Q: What does the study of a defect (r2SCAN, against HSE06's band edges, with one trapped carrier's self-interaction removed) give for Mg on Ga's site in orthorhombic LaGaO3 (Pnma)?
A: The E_f(defect) at E_F = (E_V + E_C)/2 for the most favorable chemical potentials is -0.64 eV.

Task: estimate the the study of a defect (r2SCAN+rVV10, against HSE06's band edges, with one trapped carrier's self-interaction removed) result for N on Se's site in MgBe4TeSe4 (P21).
Answer: E_f(defect) at E_F = (E_V + E_C)/2 for the most favorable chemical potentials 0.90 eV

Q: What does the study of a defect (r2SCAN, against HSE06's band edges) give for Hᵢ in TaCs₃O₄ (Pnma, No. 62)?
A: The E_f(defect) at E_F = (E_V + E_C)/2 for the most favorable chemical potentials is 0.36 eV.

Task: estimate the the study of a defect (r2SCAN, against HSE06's band edges) result for v_C in Al₃BeLiSi₃₃C₃₆ (Cm, No. 8).
Answer: E_f(defect) at E_F = (E_V + E_C)/2 for the most favorable chemical potentials 3.58 eV

Task: estimate the the study of a defect (r2SCAN, against HSE06's band edges, with one trapped carrier's self-interaction removed) result for K on Ba's site in BaPbS2 (P21/c).
Answer: E_f(defect) at E_F = (E_V + E_C)/2 for the most favorable chemical potentials -0.24 eV

Q: What does the study of a defect (r2SCAN, against HSE06's band edges, with one trapped carrier's self-interaction removed) give for Zn_Ga in GaCsSe₂ (C2/c, No. 15)?
A: The E_f(defect) at E_F = (E_V + E_C)/2 for the most favorable chemical potentials is -0.13 eV.

Q: What does the study of a defect (r2SCAN, against HSE06's band edges) give for Hᵢ in AlSiCN (P3m1, No. 156)?
A: The E_f(defect) at E_F = (E_V + E_C)/2 for the most favorable chemical potentials is 2.24 eV.

Q: What does the study of a defect (r2SCAN+rVV10, against HSE06's band edges) give for Hᵢ in ordered Sb₂Se₁.₅S₁.₅ (P2₁/m, No. 11)?
A: The E_f(defect) at E_F = (E_V + E_C)/2 for the most favorable chemical potentials is 0.79 eV.

Q: What does the study of a defect (r2SCAN, against HSE06's band edges, with one trapped carrier's self-interaction removed) give for Hᵢ in BaTi₃O₇ (barium trititanate) (P2₁/m, No. 11)?
A: The E_f(defect) at E_F = (E_V + E_C)/2 for the most favorable chemical potentials is -0.25 eV.

Q: What does the study of a defect (r2SCAN+rVV10, against HSE06's band edges, with one trapped carrier's self-interaction removed) give for Si_P in Al₅GaP₆ (P31m, No. 157)?
A: The E_f(defect) at E_F = (E_V + E_C)/2 for the most favorable chemical potentials is 1.34 eV.

Task: estimate the the study of a defect (r2SCAN, against HSE06's band edges) result for Fᵢ in Bi₂WO₆ (BWO) (Aea2, No. 41).
Answer: E_f(defect) at E_F = (E_V + E_C)/2 for the most favorable chemical potentials 1.92 eV and E_f(F_i) at E_F = E_VBM + E_g/2 with μ_F at its elemental value -0.91 eV

Task: estimate the the study of a defect (r2SCAN+rVV10, against HSE06's band edges) result for N on O's site in Li3AsO4 (Pmn21).
Answer: E_f(defect) at E_F = (E_V + E_C)/2 for the most favorable chemical potentials 2.97 eV

Q: What does the study of a defect (r2SCAN+rVV10, against HSE06's band edges, with one trapped carrier's self-interaction removed) give for Na on Ca's site in CaInS2Cl (P3m1)?
A: The E_f(defect) at E_F = (E_V + E_C)/2 for the most favorable chemical potentials is 1.19 eV.

Task: estimate the the study of a defect (r2SCAN, against HSE06's band edges) result for P_S in ZrHfO₂S₂ (P2₁, No. 4).
Answer: E_f(defect) at E_F = (E_V + E_C)/2 for the most favorable chemical potentials 1.62 eV

Task: estimate the the study of a defect (r2SCAN+rVV10, against HSE06's band edges) result for Hᵢ in As₂Se₃ (arsenic(III) selenide) (C2/m, No. 12).
Answer: E_f(defect) at E_F = (E_V + E_C)/2 for the most favorable chemical potentials 1.35 eV

Task: estimate the the study of a defect (r2SCAN, against HSE06's band edges) result for Hᵢ in Be₄CdTe₅ (Pmn2₁, No. 31).
Answer: E_f(defect) at E_F = (E_V + E_C)/2 for the most favorable chemical potentials 1.26 eV

Task: estimate the the study of a defect (r2SCAN, against HSE06's band edges) result for Hᵢ in BaGe₃O₇ (P2₁, No. 4).
Answer: E_f(defect) at E_F = (E_V + E_C)/2 for the most favorable chemical potentials -0.27 eV

Q: What does the study of a defect (r2SCAN, against HSE06's band edges) give for La on Sr's site in BaSrTiO4 (Pnma)?
A: The E_f(defect) at E_F = (E_V + E_C)/2 for the most favorable chemical potentials is -2.27 eV.

Q: What does the study of a defect (r2SCAN, against HSE06's band edges) give for interstitial Cu in CaYAlTiO6 (P-1)?
A: The E_f(defect) at E_F = (E_V + E_C)/2 for the most favorable chemical potentials is 3.64 eV and the E_f(Cu_i) at E_F = E_VBM + E_g/2 with μ_Cu at its elemental value is 3.64 eV.

Task: estimate the the study of a defect (r2SCAN+rVV10, against HSE06's band edges, with one trapped carrier's self-interaction removed) result for Ge_As in Ga₄As₂S₃ (Cmc2₁, No. 36).
Answer: E_f(defect) at E_F = (E_V + E_C)/2 for the most favorable chemical potentials 0.74 eV

Q: What does the study of a defect (r2SCAN, against HSE06's band edges, with one trapped carrier's self-interaction removed) give for interstitial Na in SrSc2O4 (Pnma)?
A: The E_f(defect) at E_F = (E_V + E_C)/2 for the most favorable chemical potentials is 2.06 eV and the E_f(Na_i) at E_F = E_VBM + E_g/2 with μ_Na at its elemental value is 2.06 eV.

Q: What does the study of a defect (r2SCAN, against HSE06's band edges) give for Hᵢ in Be₂Si₂C₃ (P-4m2, No. 115)?
A: The E_f(defect) at E_F = (E_V + E_C)/2 for the most favorable chemical potentials is 1.36 eV.

Q: What does the study of a defect (r2SCAN+rVV10, against HSE06's band edges) give for S on Cl's site in HfI2Cl2 (P2/c)?
A: The E_f(defect) at E_F = (E_V + E_C)/2 for the most favorable chemical potentials is 1.54 eV.

Task: estimate the the study of a defect (r2SCAN, against HSE06's band edges, with one trapped carrier's self-interaction removed) result for Ga on Sn's site in ZnBeSnSiN4 (Pc).
Answer: E_f(defect) at E_F = (E_V + E_C)/2 for the most favorable chemical potentials 0.72 eV